Simulation summary

| Crystal | Symmetry | Method | Net moment [μB/atom] |
|---|---|---|---|
| ZrBa6S8 | #225 | DFT-r2SCAN | 0.0 |
| TaNiO4 | #109 | DFT-r2SCAN | 0.2 |
| Ba3Mo2O9 | R-3c | DFT-r2SCAN | 0.0 |
| NiAlGe | F-43m | DFT-r2SCAN | 0.0 |